First-principles data

SrZn₃Ga (I4mm, no. 107) by r²SCAN -> density ρ 5.85 g/cm³, energy relative to competing phases 22 meV/atom, atomisation energy per atom 2.14 eV atom⁻¹, D(EF) 0.42 per eV per atom